Simulation summary

When Zr3PtRhPdAlIn2 (space group Pm) is calculated with DFT (LDA) (remark: doubtful: it includes the strain energy of another functional's geometry), the enthalpy of mixing ΔH$_{mix}$ from the Amm2 end members Zr$_3$Rh$_2$PdAlIn$_2$ and Zr$_3$Pt$_2$PdAlIn$_2$ is -7.978 meV per atom.